Calculated properties

- K3OBr [#127], (100) slab, t_film = 10.9 Å: mBEEF (remark: doubtful: it includes the strain energy of another functional's geometry) surface energy γ 0.29 J/m^2
- Zn3Ga2Ge3N8 [P-4], neutral Ge vacancy (site 2 of 2), 32-atom cell: M08-HX (remark: doubtful) calculated largest eigenvalue gap in the neighborhood of the Fermi level 2.887 eV
- SnMoSe4 [#8], isolated sheet, 2-layer slab: DFT-LDA vacuum work function 5.62 eV
- Au2Ag8Zn [#12], (110) slab, t_film = 7.8 Å: DFT (PBEsol) (remark: doubtful) density of states within about 0.2 eV of the Fermi energy 0.285 states/eV per atom
- HfTa2Nb2 [R-3m], (10-11) surface, 11.7 Å film: HSE06 hybrid DFT calculated electronic band gap 0.00 eV
- Sr2RuAgO6 [R3], Ba substituting for Sr (6-fold site), 1 in 8: r2SCAN meta-GGA total magnetic moment per cell 4 μ_B, largest single-site spin moment (m_max) 1.256 μ_B
- Au3Cu [P63/mmc], (10-11) surface, 10.1 Å film: HSE06 hybrid DFT (remark: doubtful: it includes the strain energy of another functional's geometry) surface energy γ 1.00 J/m^2
- Ca2AuGe2 [#12], (010) slab, t_film = 4.4 Å: HSE06 hybrid DFT (remark: doubtful: it includes the strain energy of another functional's geometry) surface energy γ 0.98 J/m^2